{"compound": "reaction [PbCl₂(H₂O)](aq) ⇌ [PbCl₂(OH)]⁻(aq) + H⁺(aq)", "method": "DLPNO-CCSD(T)/CBS//B3LYP-D4 plus ωB97M-V/SMD solvation with no outer waters and a literature proton hydration energy", "remark": "the same calculation in ωB97M-V/SMD missed its lab check; the method's mean absolute error on like measurements is 4.4 log units", "acid dissociation constant (pKa) at 25 °C": 10.6}
{"compound": "aqueous equilibrium [Zn(C6H5O7)(H2O)3]⁻ ⇌ [Zn(C6H5O7)(OH)(H2O)]²⁻ + H2O + H⁺", "system": "ligand, in any protonation state: citrate", "method": "LC-ωPBE-D3(BJ)/SMD//B3LYP-D4 with no outer waters and a literature proton hydration energy", "remark": "the same calculation in ωB97M-V/SMD missed its lab check; the method's mean absolute error on like measurements is 4.1 log units", "acid dissociation constant (pKa) at 25 °C": 10.9}
{"compound": "the aqueous equilibrium [Zn(C6H5O2)(H2O)4]⁺ ⇌ [Zn(C6H4O2)(H2O)4] + H⁺", "system": "ligand, in any protonation state: catecholate", "method": "r²SCAN-D4/SMD//B3LYP-D4 with 12 explicit outer waters", "remark": "the same calculation in ωB97M-V/SMD missed its lab check; the method's mean absolute error on like measurements is 2.6 log units", "acid dissociation constant (pKa) at 25 °C": 6.2}
{"compound": "the aqueous equilibrium [Ce(NO3)(H2O)8]²⁺ ⇌ [Ce(NO3)(OH)(H2O)6]⁺ + H2O + H⁺", "system": "ligand, in any protonation state: nitrate", "method": "PBE0-D3(BJ)/SMD//B3LYP-D4 with no outer waters and a literature proton hydration energy", "remark": "the same calculation in ωB97M-V/SMD missed its lab check; the method's mean absolute error on like measurements is 4.1 log units", "acid dissociation constant (pKa) at 25 °C": 6.1}
{"compound": "the aqueous equilibrium CH6N⁺ ⇌ CH5N + H⁺", "system": "ligand, in any protonation state: methylamine", "method": "r²SCAN-D4/SMD//B3LYP-D4 with no outer waters and a literature proton hydration energy", "remark": "the same calculation in ωB97M-V/SMD missed its lab check; the method's mean absolute error on like measurements is 3.4 log units", "acid dissociation constant (pKa) at 25 °C": 9.7}
{"compound": "[Fe(CH₃N₅)(OH)(H₂O)₄]2+ = [Fe(CH₃N₅)(OH)₂(H₂O)₃]+ + H+ (aqueous)", "system": "ligand, in any protonation state: 5-aminotetrazolate", "method": "r²SCAN-D4/SMD//B3LYP-D4 with 12 explicit outer waters", "remark": "the same calculation in ωB97M-V/SMD missed its lab check; the method's mean absolute error on like measurements is 2.6 log units", "acid dissociation constant (pKa) at 25 °C": 2.1}
{"compound": "aqueous equilibrium C10H18N2O8²⁺ ⇌ C10H17N2O8⁺ + H⁺", "system": "ligand, in any protonation state: ethylenediaminetetraacetate", "method": "PBE0-D3(BJ)/SMD//B3LYP-D4 with 12 explicit outer waters", "remark": "the method's mean absolute error on like measurements is 1.6 log units", "acid dissociation constant (pKa) at 25 °C": -2.3}
{"compound": "reaction [Rh(H₂O)₆]³⁺ ⇌ [Rh(OH)(H₂O)₅]²⁺ + H⁺ in aqueous solution", "method": "ωB97M-V/SMD//B3LYP-D4 with 12 explicit outer waters plus a DLPNO-CCSD(T) correction found without them", "remark": "the same calculation in ωB97M-V/SMD missed its lab check; the method's mean absolute error on like measurements is 1.9 log units", "acid dissociation constant (pKa) at 25 °C": -0.8}
{"compound": "the aqueous equilibrium [MoO2(OH)2(H2O)] ⇌ [MoO3(OH)]⁻ + H2O + H⁺", "method": "r²SCAN-D4/SMD//B3LYP-D4 with 12 explicit outer waters", "remark": "the same calculation in ωB97M-V/SMD missed its lab check; the method's mean absolute error on like measurements is 2.6 log units", "acid dissociation constant (pKa) at 25 °C": -2.7}
{"compound": "the aqueous equilibrium [Ni(C2H3N3)(H2O)5]²⁺ ⇌ [Ni(C2H2N3)(H2O)5]⁺ + H⁺", "system": "ligand, in any protonation state: 1,2,4-triazole", "method": "ωB97M-V/SMD//B3LYP-D4 with 12 explicit outer waters", "remark": "this method missed its lab check; the method's mean absolute error on like measurements is 1.6 log units", "acid dissociation constant (pKa) at 25 °C": 5.2, "standard Gibbs free energy change for the reaction at 25 °C [kJ mol⁻¹]": 29.4}
{"compound": "reversible dissociation of C₇H₆N₂(aq) to C₇H₅N₂⁻(aq) and H⁺(aq)", "system": "ligand, in any protonation state: benzimidazole", "method": "DLPNO-CCSD(T)/CBS//B3LYP-D4 plus ωB97M-V/SMD solvation with no outer waters and a literature proton hydration energy", "remark": "the same calculation in ωB97M-V/SMD missed its lab check; the method's mean absolute error on like measurements is 3.2 log units", "acid dissociation constant (pKa) at 25 °C": 16.3}
{"compound": "reaction [Hf(OH)₂(H₂O)₆]²⁺ ⇌ [Hf(OH)₃(H₂O)₄]⁺ + H₂O + H⁺ in aqueous solution", "method": "ωB97M-V/SMD//B3LYP-D4 with 12 explicit outer waters plus a DLPNO-CCSD(T) correction found without them", "remark": "the same calculation in ωB97M-V/SMD missed its lab check; the method's mean absolute error on like measurements is 1.9 log units", "acid dissociation constant (pKa) at 25 °C": 1.3}
{"compound": "aqueous deprotonation reaction [Co(C₂H₇O₇P₂)(H₂O)₄]⁺ → [Co(C₂H₆O₇P₂)(H₂O)₄] + H⁺", "system": "ligand, in any protonation state: 1-hydroxyethane-1,1-diphosphonate", "method": "PBE0-D3(BJ)/SMD//B3LYP-D4 with no outer waters and a literature proton hydration energy", "remark": "the same calculation in ωB97M-V/SMD missed its lab check; the method's mean absolute error on like measurements is 4.1 log units", "acid dissociation constant (pKa) at 25 °C": -0.6}
{"compound": "aqueous deprotonation step [WO₂(C₂H₃O₂)(OH)₂(H₂O)]⁻ → [WO₂(C₂H₃O₂)(OH)₃]²⁻ + H⁺", "system": "ligand, in any protonation state: acetate", "method": "r²SCAN-D4/SMD//B3LYP-D4 with no outer waters and a literature proton hydration energy", "remark": "the same calculation in ωB97M-V/SMD missed its lab check; the method's mean absolute error on like measurements is 4.0 log units", "acid dissociation constant (pKa) at 25 °C": 11.7}
{"compound": "solution-phase equilibrium [Ga(C₆H₆O₇)(H₂O)₄]⁺ ⇄ [Ga(C₆H₅O₇)(H₂O)₃] + H⁺ + H₂O (solvent: water)", "system": "ligand, in any protonation state: citrate", "method": "ωB97M-V/SMD//B3LYP-D4 with no outer waters and a literature proton hydration energy", "remark": "this method missed its lab check; the method's mean absolute error on like measurements is 4.1 log units", "acid dissociation constant (pKa) at 25 °C": -2.7, "standard Gibbs free energy change for the reaction at 25 °C [kJ mol⁻¹]": -15.7}
{"compound": "reaction [Zr(C₃H₂O₄)(OH)₂(H₂O)₄] ⇌ [Zr(C₃H₂O₄)(OH)₃(H₂O)]⁻ + 2 H₂O + H⁺ in aqueous solution", "system": "ligand, in any protonation state: malonate", "method": "ωB97M-V/SMD//B3LYP-D4 with 12 explicit outer waters", "remark": "this method missed its lab check; the method's mean absolute error on like measurements is 1.6 log units", "acid dissociation constant (pKa) at 25 °C": 5.8, "standard Gibbs free energy change for the reaction at 25 °C [kJ mol⁻¹]": 33.3}
{"compound": "reversible dissociation of CH₄S(aq) to CH₃S⁻(aq) and H⁺(aq)", "system": "ligand, in any protonation state: methanethiolate", "method": "ωB97M-V/SMD//B3LYP-D4 with no outer waters and a literature proton hydration energy", "remark": "this method missed its lab check; the method's mean absolute error on like measurements is 3.0 log units", "acid dissociation constant (pKa) at 25 °C": 19.1, "standard Gibbs free energy change for the reaction at 25 °C [kJ mol⁻¹]": 108.9}
{"compound": "the aqueous equilibrium [Fe(C4H5O6)(H2O)4]²⁺ ⇌ [Fe(C4H4O6)(H2O)4]⁺ + H⁺", "system": "ligand, in any protonation state: L-tartrate", "method": "ωB97M-V/SMD//B3LYP-D4 with 12 explicit outer waters", "remark": "this method missed its lab check; the method's mean absolute error on like measurements is 1.6 log units", "acid dissociation constant (pKa) at 25 °C": 1.5, "standard Gibbs free energy change for the reaction at 25 °C [kJ mol⁻¹]": 8.6}
{"compound": "aqueous deprotonation step [CrO₂(O₂)(OH)]⁻ → [CrO₃(O₂)]²⁻ + H⁺", "system": "ligand, in any protonation state: peroxide", "method": "PBE0-D3(BJ)/SMD//B3LYP-D4 with 12 explicit outer waters", "remark": "the same calculation in ωB97M-V/SMD missed its lab check; the method's mean absolute error on like measurements is 2.2 log units", "acid dissociation constant (pKa) at 25 °C": 8.9}
{"compound": "[ScF(H₂O)₅]2+ = [ScF(OH)(H₂O)₄]+ + H+ (aqueous)", "method": "PBE0-D3(BJ)/SMD//B3LYP-D4 with 12 explicit outer waters", "remark": "the same calculation in ωB97M-V/SMD missed its lab check; the method's mean absolute error on like measurements is 2.2 log units", "acid dissociation constant (pKa) at 25 °C": 1.1}
{"compound": "[NbO(OH)(H₂O)₄]2+ = [NbO(OH)₂(H₂O)₃]+ + H+ (aqueous)", "method": "PBE0-D3(BJ)/SMD//B3LYP-D4 with 12 explicit outer waters", "remark": "the same calculation in ωB97M-V/SMD missed its lab check; the method's mean absolute error on like measurements is 2.2 log units", "acid dissociation constant (pKa) at 25 °C": -1.3}
{"compound": "reaction [NbO(C₃H₂O₄)(OH)(H₂O)₂](aq) ⇌ [NbO(C₃H₂O₄)(OH)₂(H₂O)]⁻(aq) + H⁺(aq)", "system": "ligand, in any protonation state: malonate", "method": "r²SCAN-D4/SMD//B3LYP-D4 with 12 explicit outer waters", "remark": "the same calculation in ωB97M-V/SMD missed its lab check; the method's mean absolute error on like measurements is 2.6 log units", "acid dissociation constant (pKa) at 25 °C": 0.3}
{"compound": "aqueous equilibrium [MnCl3(H2O)2]⁻ ⇌ [MnCl3(OH)]²⁻ + H2O + H⁺", "method": "PBE0-D3(BJ)/SMD//B3LYP-D4 with no outer waters and a literature proton hydration energy", "remark": "the same calculation in ωB97M-V/SMD missed its lab check; the method's mean absolute error on like measurements is 4.1 log units", "acid dissociation constant (pKa) at 25 °C": 12.7}
{"compound": "solution-phase equilibrium [CuF(H₂O)₅]⁺ ⇄ [CuF(OH)(H₂O)₃] + H⁺ + H₂O (solvent: water)", "method": "ωB97M-V/C-PCM//B3LYP-D4 with no outer waters and a literature proton hydration energy", "remark": "the same calculation in ωB97M-V/SMD missed its lab check", "acid dissociation constant (pKa) at 25 °C": 5.6}